LaTiTaO6 (P-31c), -0.5% biaxial strain in the (0001) plane by PET-OMAD-S (machine-learned potential) => strain-induced change in total energy 0.520 meV/atom, avg. in-plane stress (+ = tension) -1.276 GPa